At the r²SCAN+rVV10 shifted to the HSE06 gap level, C<sub>8</sub>H<sub>10</sub>N<sub>2</sub> (P2<sub>1</sub>/c, #14) shows a principal index of refraction at λ = 589 nm with vibration direction 17° from c of 1.57, a RI at 589 nm (along b) of 1.58 and a refractive index n at 43° from [100] (λ = 589 nm) of 1.82.
According to DFT-r2SCAN, Mg3In12Sn (P4/mmm) has a lightness (L*) of 96, an a* coordinate in CIELAB color space of 0.00, a b* coordinate in CIELAB colour space of 0.00 and a chroma in the CIE L*a*b* colour space of 0.00.
At the r²SCAN+rVV10 level, BaSrPd2As2 (P-3m1) shows a resistivity–mean free path product along the worst axis of 84.8 ×10⁻¹⁶ Ω m².
According to DFT-r2SCAN, SrMgF<sub>4</sub> (strontium magnesium fluoride) (Cmcm, #63) has a Mg quadrupolar coupling magnitude of 4.93 MHz and a maximum magnesium nuclear quadrupole resonance (NQR) frequency of 1.48 MHz.
At the DFT-HSE06 level, MgNiVO(PO4)2 (Pnma) shows a calculated energy gap of 3.52 eV.
At the DFT-r2SCAN level, Ti2Ir3In (P4/mmm) shows a V<sub>zz</sub> at the Ti nucleus of 0.67 ×10²¹ V/m², a Ti quadrupolar asymmetry parameter η<sub>Q</sub> of 0.00, a Ti quadrupolar coupling magnitude of 4.00 MHz, a maximum titanium nuclear quadrupole resonance (NQR) frequency of 0.858 MHz, a V<sub>zz</sub> at the In nucleus of -3.86 ×10²¹ V/m² and an In quadrupolar asymmetry parameter η<sub>Q</sub> of 0.00.
At the r²SCAN+U level, PbIn<sub>2</sub>CrF<sub>8</sub> (P-1, #2) shows an average Bader volume per Pb atom of 20.4 Å3, an average Bader volume per In atom of 17.9 Å3, an average Bader volume per Cr atom of 12.2 Å3 and an average Bader volume per F atom of 14.7 Å3.
According to DFT-r2SCAN, Ba<sub>2</sub>Pt<sub>5</sub>B<sub>4</sub> (C2/m, #12) has a d<sub>NN</sub>(B–B) of 1.69 angstrom, a Pt–B nearest-neighbor distance of 2.18 angstrom and a Ba–B nearest-neighbor distance of 3.17 angstrom.